PBEsol gives Ti4AlN3 in P63/mmc a calculated HOMO-LUMO gap of 0.000 eV.

PBE+D3(BJ) gives a neutral tellurium vacancy defect (site 5 of 8) in Sb$_{6}$SeTe$_{8}$ in P1, no. 1 (30-atom cell) a calculated HOMO-LUMO gap of 0.112 eV.

HSE06@PBE gives a nitrogen atom occupying an oxygen lattice site (site 1 of 2) in O$_{8}$Rb$_{3}$Ta in I-42m, no. 121 (1 in 16) a calculated HOMO-LUMO gap of 3.224 eV, a total spin magnetic moment of the cell of 1 Bohr magnetons and a maximum site-projected spin moment of 0.246 Bohr magnetons.

rVV10 predicts that a vanadium atom occupying a molybdenum lattice site (site 1 of 3) in Mo$_{3}$Se$_{2}$Te$_{6}$W in P3m1, no. 156 (1 in 9) has a calculated HOMO-LUMO gap of 0.000 eV.

PBEsol gives a neutral oxygen interstitial defect in Te-I (27-atom cell) a calculated HOMO-LUMO gap of 0.024 eV.

LDA predicts that a neutral V-on-Mg antisite (site 1 of 2) in Mg2GaVP4 in I-4 (32-atom cell) has a calculated HOMO-LUMO gap of 0.000 eV.

PBE predicts that a neutral titanium vacancy defect in O$_{4}$SiTi in I-4, no. 82 (24-atom cell) (remark: doubtful) has a calculated HOMO-LUMO gap of 0.587 eV.

HSE06 gives an arsenic atom occupying a phosphorus lattice site (next to 1 Al and 3 Ga) in AlGaNP in P3m1, no. 156 (under -1% of biaxial strain in the (0001) plane (on the ordered crystal's own axes), 1 in 8) a calculated HOMO-LUMO gap of 0.144 eV.

HSE06 gives an antimony atom occupying a tellurium lattice site (site 2 of 3) in Mg$_{4}$STe$_{3}$ in P3m1, no. 156 (1 in 12) a calculated HOMO-LUMO gap of 0.000 eV.

HSE06@PBE predicts that a nitrogen atom occupying an oxygen lattice site in AlC$_{2}$LiO$_{6}$ in R-3, no. 148 (1 in 24) has a calculated HOMO-LUMO gap of 3.374 eV, a total spin magnetic moment of the cell of 1 Bohr magnetons and a maximum site-projected spin moment of 0.294 Bohr magnetons.

HSE06 gives a bismuth atom occupying a tellurium lattice site in Cd$_{3}$Se$_{3}$TeZn in P3m1, no. 156 (1 in 4) a calculated HOMO-LUMO gap of 0.000 eV.

AM05 predicts that a neutral gallium vacancy defect (2-fold site) in Ga$_{3}$Ru in P4$_{2}$/mnm, no. 136 (32-atom cell) has a calculated HOMO-LUMO gap of 0.000 eV.